Simulation summary

* gaseous IrOCl3⁺, doublet, cation of: trichlorooxoiridium: ωB97X-D3(BJ) Ir-O internuclear distance 1.656 Å, center-to-ligand d_min(Ir–Cl) 2.157 Å, longest Ir(center)–Cl(ligand) distance 2.186 Å, smallest chlorine–iridium–chlorine angle 96 °, largest angle subtended at Ir by two Cl atoms 113 °, smallest angle subtended at iridium by its chlorine and oxygen neighbours 108 °
* the transition state of the gas-phase ligand exchange Ir(acac)(CO)2 + BCl3 → IrCl(CO)2 + BCl2OC(CH3)(CHC(CH3)(O)), singlet path, step 2 of 2; acac: acetylacetonate: ωB97X-D3(BJ) length of the Ir–O bond that is cleaved in the reaction 2.10 Å, Ir–O Mayer BO (bond cleaved in the reaction) 0.29, length of the B–Cl bond that is cleaved in the reaction 2.65 Å, B–Cl Mayer BO (bond cleaved in the reaction) 0.25, separation of the iridium and chlorine atoms between which the reaction forms a bond 2.35 Å, Ir-Cl MBO (bond formed on reaction) 0.62
* gaseous Ir(hfac)(chd), chd: 1,3-cyclohexadiene, hfac: hexafluoroacetylacetonato: PBE0-D3(BJ) coordination bond length Ir-O, central atom to ligand 2.036 Å, r_min(Ir–C), centre to ligand 2.073 Å, upper end of the range of central Ir to ligand C distances 2.108 Å, IAO atomic charge at the Ir centre 0.68 e, net Bader charge on the Ir center 0.75 e
* the gas-phase ligand exchange Ir(acac)(CO)2 + SiH2I2 → IrI(CO)2 + SiH2IOC(CH3)(CHC(CH3)(O)), acac: acetylacetonate: ωB97X-D3(BJ) r(Ir–O) of the reacting bond in the first reactant 2.04 Å, Mayer bond order of the reacting Ir-O bond in the first reactant 0.94, Hirshfeld charge q_Ir in reactant 1 0.09 e, R_Si–I (reacting bond in reactant 2) 2.41 Å, MBO of the reacting Si–I bond in reactant 2 1.18, Hirshfeld charge at the Si center of the second reactant 0.24 e
* gaseous Ir(O)H2, name: dihydridooxoiridium: ωB97X-D3(BJ) Ir-O internuclear distance 1.681 Å, Ir–H distance (center to ligand) 1.574 Å, H–Ir–H valence angle 104 °, H-Ir-O bond angle 115 °
* product complex of the gas-phase ligand exchange Ir(acac)(CO)2 + SiH2I2 → IrI(CO)2 + SiH2IOC(CH3)(CHC(CH3)(O)), singlet; acac: acetylacetonate: ωB97X-D3(BJ) length of the Ir–O bond that is cleaved in the reaction 3.59 Å, Ir–O Mayer BO (bond cleaved in the reaction) 0.00, length of the Si–I bond that is cleaved in the reaction 3.81 Å, Si–I Mayer BO (bond cleaved in the reaction) 0.05, separation of the iridium and iodine atoms between which the reaction forms a bond 2.65 Å, Ir-I MBO (bond formed on reaction) 0.68
* an intermediate of the gas-phase silylation Ir(acac)(CO)2 + SiH2Cl2 → Ir(SiHCl2)(CO)2 + Hacac, singlet, whose only reacting bonds are the old Ir-O and the new Ir-Si; Hacac: acetylacetone (enol), acac: acetylacetonate: ωB97X-D3(BJ) length of the Ir–O bond that is cleaved in the reaction 2.06 Å, Ir–O Mayer BO (bond cleaved in the reaction) 0.76, length of the H–Si bond that is cleaved in the reaction 2.62 Å, H–Si Mayer BO (bond cleaved in the reaction) 0.08, separation of the iridium and silicon atoms between which the reaction forms a bond 2.32 Å, Ir-Si MBO (bond formed on reaction) 0.94
* transition state of the gas-phase ligand exchange Ir(acac)(CO)2 + SiH2I2 → IrI(CO)2 + SiH2IOC(CH3)(CHC(CH3)(O)), singlet path, step 2 of 2; acac: acetylacetonate: ωB97X-D3(BJ) length of the Ir–O bond that is cleaved in the reaction 2.11 Å, Ir–O Mayer BO (bond cleaved in the reaction) 0.33, length of the Si–I bond that is cleaved in the reaction 2.67 Å, Si–I Mayer BO (bond cleaved in the reaction) 0.71, separation of the iridium and iodine atoms between which the reaction forms a bond 2.65 Å, Ir-I MBO (bond formed on reaction) 0.56
* gaseous IrO2Cl2⁺, singlet, cation of: dichlorodioxoiridium: ωB97X-D3(BJ) Ir–O distance (center to ligand) 1.658 Å, Ir–Cl distance (center to ligand) 2.184 Å, Cl–Ir–Cl valence angle 89 °, Cl-Ir-O bond angle 108 °, O–Ir–O valence angle 129 °
* transition state of the gas-phase protolysis Ir(acac)(cod) + HCl → Ir(cod)Cl + Hacac, singlet path; Hacac: acetylacetone (enol), acac: acetylacetonate, cod: 1,5-cyclooctadiene: ωB97X-D3(BJ) r(Ir–O) for the bond being broken 2.09 Å, bond order (Mayer) of the Ir–O bond undergoing cleavage 0.57, r(H–Cl) for the bond being broken 1.50 Å, bond order (Mayer) of the H–Cl bond undergoing cleavage 0.59, Ir-Cl distance (forming bond) 2.74 Å, Mayer bond order of the developing iridium–chlorine bond 0.33
* gaseous IrOCl2, name: dichlorooxoiridium: ωB97X-D3(BJ) Ir-O internuclear distance 1.657 Å, Ir–Cl distance (center to ligand) 2.187 Å, Cl–Ir–Cl valence angle 119 °, smallest angle subtended at iridium by its chlorine and oxygen neighbours 120 °, largest Cl–Ir–O bond angle 121 °
* transition state of the gas-phase ligand exchange Ir(acac)(CO)2 + AlH3 → IrH(CO)2 + AlH2(acac), singlet path, step 1 of 2; acac: acetylacetonate: ωB97X-D3(BJ) length of the Ir–O bond that is cleaved in the reaction 2.14 Å, Ir–O Mayer BO (bond cleaved in the reaction) 0.58, length of the Al–H bond that is cleaved in the reaction 1.69 Å, Al–H Mayer BO (bond cleaved in the reaction) 0.72, separation of the iridium and hydrogen atoms between which the reaction forms a bond 1.90 Å, Ir-H MBO (bond formed on reaction) 0.20
* gaseous IrO, name: iridium monoxide: ωB97X-D3(BJ) (remark: a ground state's spin is unsure) Ir-O internuclear distance 1.689 Å
* gaseous Ir(O)H2⁻, singlet, anion of: dihydridooxoiridium: ωB97X-D3(BJ) Ir-O internuclear distance 1.732 Å, Ir–H distance (center to ligand) 1.591 Å, H–Ir–H valence angle 85 °, H-Ir-O bond angle 123 °
* transition state of the gas-phase ligand exchange Ir(hfac)(CO)2 + AlH3 → IrH(CO)2 + AlH2(hfac), singlet path, step 2 of 2; hfac: hexafluoroacetylacetonate: ωB97X-D3(BJ) length of the Ir–O bond that is cleaved in the reaction 2.09 Å, Ir–O Mayer BO (bond cleaved in the reaction) 0.25, length of the Al–H bond that is cleaved in the reaction 1.83 Å, Al–H Mayer BO (bond cleaved in the reaction) 0.36, separation of the iridium and hydrogen atoms between which the reaction forms a bond 1.69 Å, Ir-H MBO (bond formed on reaction) 0.55
* gaseous IrOCl⁺, doublet, cation of: chlorooxoiridium: ωB97X-D3(BJ) Ir-O internuclear distance 1.620 Å, Ir-Cl internuclear distance 2.112 Å, Cl-Ir-O bond angle 145 °